First-principles data

compound, system, theory, remark, quadrupole coupling C_Q of ⁶⁷Zn [MHz]
a-InGaZnO₄ (cooling rate 3 K/ps), "Zn atom (bonded to 4 O; 2.90 Å from the defect) at an O vacancy (charge 0; the missing O was bonded to 3 In; nearest metals In at 1.9 Å, In at 2.0 Å, In at 2.1 Å, Zn at 2.9 Å and Ga at 3.4 Å)", HSE06 on r2SCAN geometries, such values missed their lab check; a learned potential made the glass, 18.7